Simulation summary

Sn4SiGe3 [Cm], -0.5% uniaxial strain along [001] | r2SCAN+rVV10 | calculated band gap 0.00 eV
GaAlSeS [P3m1], -2% biaxial strain in the (0001) plane | PBEsol on HSE06 bands + spin-orbit coupling | electron mobility at 300 K (mean over directions) 60.34 cm²/(V s) | electron mobility at 300 K (in the strained plane, on average) 57.30 cm²/(V s) | electron mobility at 300 K (normal to the strained plane) 66.43 cm²/(V s) | hole mobility at 300 K (mean over directions) 41.71 cm²/(V s) | hole mobility at 300 K (in the strained plane, on average) 11.66 cm²/(V s) | hole mobility at 300 K (normal to the strained plane) 101.8 cm²/(V s)
AcLaTl2Se2S2 [P2/m], +1.5% shear strain between [010] and [100] | SevenNet-l3i5 (machine-learned potential) | energy relative to the unstrained cell 0.449 meV/atom | shear stress 0.295 GPa
ScGe [Cmcm] | r2SCAN-L | volume 19.0 Å³ per atom
SiGe [R-3m] | r²SCAN | lattice constant a 3.927 Å | lattice constant c 38.48 Å | density 3.905 g/cm³ | mean distance to the nearest neighbour 2.394 Å
Ta3In [Pm-3n], at 6 GPa | WC | density of states within about 0.2 eV of the Fermi level 1.456 states/eV per atom
SnBrI [C2/m] | r2SCAN+rVV10 | density 4.815 g/cm³ | mean distance to the nearest neighbour 3.056 Å | lattice constant a 15.21 Å | lattice constant b 4.397 Å | lattice constant c 7.558 Å | β of the conventional cell 117.4 °
ZrGaSi2 [I4/mmm] | PET-OMAD-S (machine-learned potential) | lowest optical phonon at the zone centre (negative if imaginary) 96.97 cm⁻¹